DFT results

| Compound | Case | Method | Remark | Change in zero-point energy on adsorption, before reaction [eV] |
|---|---|---|---|---|
| Si(111) with one Cl on each top Si atom | etch step (*Si)2SiCl2 + F(g) → (*Si)SiCl2F + *Si• (F• breaking the Si-Si back bond; once the site has reacted with 1 Cl2), surface area of 1.15 nm² per cell | r2SCAN+rVV10 | an adsorbed atom starts beneath the surface; includes the strain of a crowded layer | 0.02 |